Formula	Space group	Case	Method	Result
B33 ZrNi	No. 63	(001) face, slab thickness = 8.1 Å	PBE	density of states within about 0.2 eV of the Fermi level 0.970 states/eV per atom
D022 TiAl3	-	-	PBE	density of states within about 0.2 eV of the Fermi level 0.440 states/eV per atom; mean Fermi velocity 4.575 10⁵ m/s